First-principles data

r2SCAN predicts that oxygen vacancy defect in a monoclinic-phase HfO2(010) capacitor with top and bottom TiN(001) electrodes and 7.5 more oxygen atoms per nm² (7.0 Å from the electrode's outer plane at interface 2, in the monoclinic HfO2, at a site bonded to 4 Hf, 9.4×10¹³ per cm²) (remark: one site in one model; only metastable here) has a smallest Hf-Hf separation across the vacancy of 3.35 Å.